Computed values

SrIrF6 (R-3)
functional: HSE06
calculated smallest direct band-gap energy Eg,dir: 2.20 eV

ScIrZn2 (I4/mmm, #139)
functional: r2SCAN
worst-axis resistivity scaling figure of merit ρ0 × λ: 17.8 ×10⁻¹⁶ Ω m²